Computed values

Formula	Case	Theory	Remark	Bond distance R(C–H) [Å]	Bond distance R(C–N) [Å]	C-C bond distance [Å]	Δz above the uppermost heavy atom of the adsorbate-free surface [Å]
OH-terminated amorphous HfO$_{2}$ (6.7 OH nm⁻²)	C atom (in C6H16HfN2; bonded to 2 H, N and C; one of 2 alike) of the adsorbed product of the step O-H* + O-Hf(NEtMe)3* → (O)2Hf(NEtMe)2* + HNEtMe (earlier: Hf(NEtMe)4 binds at O-H and loses NEtMe as HNEtMe), surface concentration Γ = 0.84 nm⁻²	r2SCAN+rVV10	one small patch, and a learned potential made the glass; the product may have lower forms	1.10	1.46	1.53	2.4